DFT results

We ran HSE06+D3(BJ) on Ga2Se2S in Cm, no. 8 and found that its energy of formation is -0.7 eV per atom. We ran r2SCAN meta-GGA on ScGa2AlN4 in Cmmm (+3% biaxial strain in the (010) plane, other dimensions held) and found that its mean distance to the nearest neighbour is 2.094 Å, its shortest distance from Ga to its first shell of neighbours is 2.120 Å and its longest distance from Ga to its first shell of neighbours is 2.200 Å. When ordered Zr0.5Ti0.5AuAl in C2/m, no. 12 is calculated with EAM (force field) (remark: doubtful: it relaxed to a cell whose proportions differ from the given one's by over 8%), the highest zone-centre vibration of the computed cell is 238.9 cm⁻¹. We ran r²SCAN+SOC on ScPt2Ga in I4/mmm, no. 139 and found that its computed band gap is 0.0 eV.